First-principles data

Within r2SCAN ΔSCF on r2SCAN+rVV10 geometries, a surface Al atom (bonded to 3 O, and to N of the adsorbate; 0.3 Å above the adsorbate-free surface's top heavy atom; one of 2 alike) beside intact adsorbed Ta(NtBu)(NEt2)3 on clean α-Al2O3(0001) (coverage 0.73 per nm²) (remark: its lab check passed, but had no case like this; partly dissociated, with a bond stretched by over 18%) is found to have an E_B(Al 2p3/2) − E_B(substrate Al 2p3/2) of -1.04 eV, an Al 2p3/2 core-level shift excluding final-state screening, relative to the same line of the substrate of -1.13 eV and a final-state contribution to the Al 2p3/2 core-level shift relative to the substrate peak of 0.09 eV.